DFT results

Calculations on Mn substituting for Si (next to 3 Ge and 1 Si) in SiGe (Cm) (1 in 18) with AM05 yield a computed energy gap between occupied and unoccupied states of 0.000 eV. With HSE06, we obtain for triclinic Y6CoI10 (P-1, no. 2) a computed energy gap between occupied and unoccupied states of 0.756 eV and a highest spin magnetic moment among all atomic sites of 1.334 μB.